{"compound": "ordered Hg0.75Zn0.25S0.75Te0.25", "space_group": "No. 6", "system": "with the lattice vectors of Cd3ZnS3Te", "method": "DFT (r2SCAN)", "lowest ω_opt(Γ) (< 0 if imaginary) [cm^-1]": 20.18}